DFT results

Calculations on Zn3MgNa2Rb2As4 (space group Fmm2) with HSE06 yield an enthalpy of mixing ΔH_mix from the P4mm end members RbNaMg2As2 and RbNaZn2As2 of -1.879 meV atom⁻¹.